Simulation summary

## KBa₃CuO₄ (I4mm)
hybrid DFT (HSE06) results
calculated VBM–CBM gap: 3.5 eV

## AgCo₃CrSe₅ (R3m)
DFT (r2SCAN) results
crystal density: 5.71 g cm⁻³
cohesive energy per atom: 3.71 eV atom⁻¹

## LiLu₂Cl₆ (C2/m)
DFT (r2SCAN) results
volume: 24 A^3/atom

## K₃MnO₄ (Pmn2₁)
DFT (PBE) results
calculated VBM–CBM gap: 1.3 eV

## LaInTe₂ (R3̄m)
hybrid DFT (HSE06) results
calculated VBM–CBM gap: 0.6 eV

## SmCuS₂ (P2₁/c)
r2SCAN+rVV10 results
crystal density: 6.06 g cm⁻³
ΔE vs. competing phases: -37 meV per atom

## Na₅Co₂F₁₂ (P1̄)
r2SCAN+U results
enthalpy of formation: -2.6 eV atom⁻¹

## Na₂CN₂ (C2/m)
a fit to the RPA's screening (on r2SCAN's bands) results
screening wave vector: 1.32 Å⁻¹

## Ti₉Sn₂B₄S₅ (P3m1), no spin
DFT (PBE) results
volume: 14 A^3/atom

## VO₂ (P2₁/c)
r2SCAN+U fit to orders results
magnon bandwidth from energy mapping: 142 meV
Curie-Weiss temperature from energy mapping: 181 K
spin-wave stiffness constant from a fit to the energies of magnetic configurations: 189 meV Å²
lab value: Curie-Weiss temperature = -720 K

## La₆YPd₃ (P6₃mc)
DFT (PBE) results
magnetic moment per atom: 0.0 μB per atom

## La2ScCl9 (P63)
hybrid DFT (HSE06) results
volume: 33 A^3/atom

## Al₂CrS₄ (P4₂/mcm)
r2SCAN+rVV10 results
crystal density: 2.54 g cm⁻³
ΔE vs. competing phases: 73 meV per atom
cohesive energy per atom: 4.45 eV atom⁻¹
lab value: Al2CrS4 (spinel, Fd-3m): density = 3.18 g/cm³ (X-ray density)

## SrMnO₂ (P4/mmm)
r2SCAN+rVV10 results
enthalpy of formation: -2.5 eV atom⁻¹

## Cs₂SiF₆ (Fm3̄m)
r2SCAN+rVV10 results
crystal density: 4.02 g cm⁻³
ΔE vs. competing phases: -83 meV per atom
cohesive energy per atom: 4.77 eV atom⁻¹

## Ac₂CoMnO₆ (C2/m), transition: Curie
r2SCAN+U fit to orders, mean field results
Curie temperature TC in the mean-field approximation (energy-mapping method): 497 K

## MnRu₂O₆ (P3̄1m)
r2SCAN+U results
crystal density: 6.06 g cm⁻³
ΔE vs. competing phases: 54 meV per atom
DOS at the Fermi level: 0.05 per eV per atom

## LiAuO₂ (Pmmm)
DFT (r2SCAN) results
magnetic moment per atom: 0.0 μB per atom

## V₂P₂O₇ (C2/m)
r2SCAN+U results
magnetic moment per atom: 0.0 μB per atom

## SrLaZnTaO₆ (F4̄3m)
DD-r2SCANH with spin-orbit coupling results
DD-r2SCANH minimum direct gap minus fundamental gap: 0.34 eV

## Fe5Ti3O14 (Cm), double counting: following, kelvin: 600
PBEsol+DMFT at 600 K results
magnetic-ion share of the DOS at whichever edge of that gap has the smaller share: 8 %

## FeSbF₆ (R3̄)
r2SCAN+U results
enthalpy of formation: -2.5 eV atom⁻¹

## Ba2CrNbO6 (Fm-3m)
DFT (PBE) results
volume: 13 A^3/atom

## RbAuI₂Br (C2/m)
r2SCAN+rVV10 results
crystal density: 5.54 g cm⁻³
ΔE vs. competing phases: -1 meV per atom
cohesive energy per atom: 2.63 eV atom⁻¹